First-principles data

Calculations on Ag4SnBi (F-43m) with r²SCAN+SOC yield a density of states within about 0.2 eV of the Fermi level of 0.383 states/eV per atom.
Calculations on CaPb2Te3 (C2/m) with r2SCAN yield a volume of 34 Å³/atom.
With PBEsol, we obtain for CaLaPd2As2 (P-3m1) a lattice constant a of 4.277 Å, a lattice constant c of 8.052 Å, a density of 7.051 g/cm³ and a mean distance to the nearest neighbour of 2.699 Å.
With HSE06, we obtain for SrPS4 (P-1) a computed band gap of 3.1 eV.